Calculated properties

Q: What does binary-encounter-Bethe (BEB) theory on G0W0 levels//ωB97X-D3(BJ) give for gaseous SnF4(PH3) (name: tetrafluoro(phosphine)tin) (remark: not checked against measurements)?
A: The total electron impact ionisation cross-section at 15 eV is 0.266 Å², the total electron impact ionisation cross-section at 20 eV is 2.45 Å², the total electron impact ionisation cross-section at 30 eV is 6.34 Å², the total electron impact ionisation cross-section at 50 eV is 10.2 Å², the total electron impact ionisation cross-section at 70 eV is 11.5 Å² and the total electron impact ionisation cross-section at 100 eV is 11.9 Å².